Computed values

Calculations on the reaction SiH2CH3* → SiH* + CH4(g) (elimination from an adsorbed fragment; the group's CH3 leaves with one of its own H atoms) at two bonded surface atoms (Si-SiH2CH3 and Si-H) on Si(110) surface with its remaining dangling bonds terminated by H (cell cross-section 1.25 nm² parallel to the surface) with transition-state theory on r²SCAN+rVV10 (remark: not checked against measurements) yield a log10 of the rate constant of crossing the barrier in s⁻¹ (from the start of the path, 400 °C) of -6.7, a log10 of the rate constant of crossing the barrier in s⁻¹ (from the start of the path, 600 °C) of -2.0, a log10 of the rate constant of crossing the barrier in s⁻¹ (from the start of the path, 800 °C) of 0.9 and a log10 of the rate constant of crossing the barrier in s⁻¹ (from the start of the path, 1000 °C) of 2.9. Calculations on the reaction O-H* + B(OEt)3 → O-B(OEt)2* + EtOH (first ligand exchange) on hydroxylated (101) surface of α-cristobalite SiO2, 4.9 OH nm⁻², all single silanols (cell cross-section 1.63 nm² parallel to the surface) with transition-state theory on HSE06-D3(BJ)//r²SCAN+rVV10 (remark: r2SCAN+rVV10 missed its lab check on barriers; a higher saddle may lie on the way) yield a log10 of the rate constant of crossing the barrier in s⁻¹ (from the adsorbed state, 100 °C) of -1.4, a log10 of the rate constant of crossing the barrier in s⁻¹ (from the adsorbed state, 200 °C) of 1.3, a log10 of the rate constant of crossing the barrier in s⁻¹ (from the adsorbed state, 300 °C) of 3.1 and a log10 of the rate constant of crossing the barrier in s⁻¹ (from the adsorbed state, 400 °C) of 4.3. Calculations on the etch step *In + *PH + HF(g) + H2O(g) → *In-F + *PH-H + H2O(g) (HF splitting its H-F bond over In and PH, with H2O as the proton's relay) on InP(100)-(2×2), ending in P dimers with one H each (simulation cell with a 1.39 nm² cross-section parallel to the surface) with transition-state theory on HSE06-D3(BJ)//r²SCAN+rVV10 (remark: not checked against measurements) yield a log10 of the rate constant of crossing the barrier in s⁻¹ (from the adsorbed state, 25 °C) of -3.2, a log10 of the rate constant of crossing the barrier in s⁻¹ (from the adsorbed state, 250 °C) of 3.1 and a log10 of the rate constant of crossing the barrier in s⁻¹ (from the adsorbed state, 600 °C) of 6.5. Calculations on the ligand transfer F* + BCl3 → Cl* + BFCl2, which hands Cl to a top Ca atom (originally bonded to 7 F) on CaF2(111) surface (simulation cell with a 1.52 nm² cross-section parallel to the surface) with transition-state theory on r²SCAN+rVV10 (remark: this method missed its lab check on barriers; a lower path may exist; the products lie above the transition state; the saddle may be that of another motion) yield a log10 of the rate constant of crossing the barrier in s⁻¹ (from the adsorbed state, 150 °C) of 8.7, a log10 of the rate constant of crossing the barrier in s⁻¹ (from the adsorbed state, 250 °C) of 9.5 and a log10 of the rate constant of crossing the barrier in s⁻¹ (from the adsorbed state, 350 °C) of 10.0. With transition-state theory on HSE06-D3(BJ)//r²SCAN+rVV10, we obtain for the reaction Si-H* + AlMe2(OiPr) → Si-AlMe(OiPr)* + CH4 (ligand exchange on a hydrogen-ended surface) on H-terminated Si0.5Ge0.5(100)-(2×1) with one H per dimer atom (cell cross-section 1.22 nm² parallel to the surface) (remark: not checked against measurements; one random arrangement of the alloy) a log10 of the rate constant of crossing the barrier in s⁻¹ (from the adsorbed state, 100 °C) of -2.7, a log10 of the rate constant of crossing the barrier in s⁻¹ (from the adsorbed state, 200 °C) of 0.5, a log10 of the rate constant of crossing the barrier in s⁻¹ (from the adsorbed state, 300 °C) of 2.6 and a log10 of the rate constant of crossing the barrier in s⁻¹ (from the adsorbed state, 400 °C) of 4.1. With transition-state theory on r²SCAN+rVV10, we obtain for the reaction HfCl4 → HfCl3* + Cl* (dissociative adsorption) on bare anatase TiO2(101) (1.16 nm² cell) (remark: this method missed its lab check on barriers; a higher saddle may lie on the way) a log10 of the rate constant of crossing the barrier in s⁻¹ (from the adsorbed state, 100 °C) of 0.1, a log10 of the rate constant of crossing the barrier in s⁻¹ (from the adsorbed state, 200 °C) of 3.0, a log10 of the rate constant of crossing the barrier in s⁻¹ (from the adsorbed state, 300 °C) of 4.8 and a log10 of the rate constant of crossing the barrier in s⁻¹ (from the adsorbed state, 400 °C) of 6.2. With transition-state theory on r²SCAN+rVV10, we obtain for the reaction SiH2* → SiH* + H* (decomposition of an adsorbed fragment; the group's H moves to a surface Ge atom that is two bonds from its site) bridging the two atoms of one dimer (Ge and Ge) on otherwise bare Ge(001)-(2×1) strained −1.5% in plane (cell cross-section 2.48 nm² parallel to the surface) (remark: this method missed its lab check on barriers) a log10 of the rate constant of crossing the barrier in s⁻¹ (300 °C) of 1.8, a log10 of the rate constant of crossing the barrier in s⁻¹ (400 °C) of 3.4 and a log10 of the rate constant of crossing the barrier in s⁻¹ (500 °C) of 4.6. With transition-state theory on HSE06-D3(BJ)//r²SCAN+rVV10, we obtain for the reaction O-ZnEt* + O3 → O-Zn(CH2CH2-OOOH)* (oxidant's insertion; following O-H* + ZnEt2 → O-ZnEt* + C2H6; the grafted Zn is bonded to one O and one OH of the surface) on hydroxylated wurtzite ZnO(0001) with 5.6×10¹⁴ cm⁻² bridging OH groups (cell cross-section 1.08 nm² parallel to the surface) (remark: not checked against measurements; a higher saddle may lie on the way; a spin crossing wasn't calculated; an electron probably moves on adsorption; its electronic state is in doubt; one determinant describes ozone poorly; the polar slab has an unscreened field; the surface has already gained unpaired spins) a log10 of the rate constant of crossing the barrier in s⁻¹ (from the adsorbed state, 100 °C) of 4.2, a log10 of the rate constant of crossing the barrier in s⁻¹ (from the adsorbed state, 200 °C) of 6.1, a log10 of the rate constant of crossing the barrier in s⁻¹ (from the adsorbed state, 300 °C) of 7.3 and a log10 of the rate constant of crossing the barrier in s⁻¹ (from the adsorbed state, 400 °C) of 8.2.